Computed values

At the DFT-r2SCAN level, trigonal Pb₂Sn₄STe₅ (space group P3m1) shows a direction-averaged hole mass mh (harmonic mean) of 0.074 mₑ.
According to GLLB-SC, orthorhombic Sc₂S₂Te (space group Immm) has a direction-averaged hole mass mh (harmonic mean) of 0.330 mₑ.